Simulation summary

PtC2O4N3H8Cl2 (P-1, No. 2) by HSE => computed bandgap energy 3.4 eV